Q: What does r2SCAN give for Pd<sub>5</sub>ZnI (P4/mmm)?
A: The G-modulus is 32 GPa and the Young modulus is 88 GPa.

Q: What does r2SCAN give for La<sub>10</sub>Mg<sub>4</sub>Sn<sub>5</sub>O<sub>30</sub> (P-1)?
A: The G-modulus is 60 GPa and the Young modulus is 153 GPa.